Crystal, Case, Method, Remark, Result
the reaction Ta(NH3)Br3* → Ta(NH2)Br3* + H* on N-terminated ε-TaN(10-11), -, rev-vdW-DF2, this method missed its lab check, "forward barrier Ea,fwd, referenced to the adsorbed reactant 1.02 eV"
the reaction RuOF3* → RuF3* + O* on Ru(0001), -, rev-vdW-DF2, this method missed its lab check, "forward barrier Ea,fwd, referenced to the adsorbed reactant 0.36 eV"
bond scission of adsorbed C2H2 that gives CHC* and H* on molybdenum (110), -, RPBE//rev-vdW-DF2, -, "forward barrier Ea,fwd, referenced to the adsorbed reactant 1.12 eV; transition-state level on the energy profile, with the gas-phase reactant as zero -2.30 eV"
reaction Co(CH3NC(CH3)NCH2)(Me-amd)* → Co(Me-amd)* + CH3NC(CH3)NCH2* on Al/Co-terminated CoAl(110), "Me-amd: N,N'-dimethylacetamidinate", RPBE//rev-vdW-DF2, "only an estimate, as no saddle converged", "forward barrier Ea,fwd, referenced to the adsorbed reactant 0.56 eV"